Calculated properties

RPBE//rev-vdW-DF2 gives SiHCl₃* → SiHCl₂* + Cl* on Ni/Si-terminated NiSi(111) with 0.6 iPr-dad per nm² (1.54 nm² cell, iPr-dad: 1,4-diisopropyl-1,4-diazabutadiene) (remark: the path may rise further; only an estimate, as no saddle converged) an Ea of the reverse step, with the products adsorbed apart as the reference of 1.80 eV.